Computed values

[rev-vdW-DF2] the reaction OH* → H* + O* on Rh(100): O-H bond length in the transition state (breaking bond) = 1.44 Å, ν_imag of the transition state (magnitude, slab frozen) = 1191 cm^-1, Bader charge on the adsorbate in the transition state (net) = -0.62 e, zero-point energy contribution to the forward activation barrier = -0.20 eV
[rev-vdW-DF2] bond-breaking step H2O* → OH* + hydrogen adatom on ruthenium (0001) with a preadsorbed C2H5 density of 5.9 nm⁻², surface cell area 1.02 nm²: O-H bond length in the transition state (breaking bond) = 1.41 Å, ν_imag of the transition state (magnitude, slab frozen) = 1096 cm^-1, Bader charge on the adsorbate in the transition state (net) = -0.36 e, zero-point energy contribution to the forward activation barrier = -0.16 eV